Computed values

| compound | symmetry | functional | result |
|---|---|---|---|
| Cr<sub>2</sub>O<sub>3</sub>F | Pmn2<sub>1</sub> | r2SCAN+U | density 4.74 g/cm³; energy above competing phases 20 meV/atom; states at Fermi level 0.19 per eV per atom |
| FeMn<sub>2</sub>F<sub>6</sub> | P-1 | r2SCAN+U | energy of formation -2.8 eV/atom |